DFT results

Task: estimate the PBEsol result for the Cr_In defect in indium phosphide (neutral, 3 unpaired electrons) (remark: its small supercell probably lowers the symmetry; rough, as its electronic state depends on the k-points).
Answer: Cr-P bond length (4 nearest P atoms) 2.34 angstrom